Computed values

Within rev-vdW-DF2, CH₃CH₂CH₂CH adsorbed on Al-terminated γ-TiAl(110) is found to have a net adsorbate charge (Bader partitioning of the electron density) of -1.46 e, a work function change upon adsorption at one adsorbate per 1.37 nm² of -0.36 eV and a wavenumber of the stiffest harmonic adsorbate mode of 3015 1/cm. Within B2GP-PLYP-D3(BJ)//ωB97X-D3(BJ), the gas-phase dissociation GaMe2 → GaMe + CH3 (remark: not checked against measurements) is found to have a bond dissociation energy D_0 of 1.38 eV.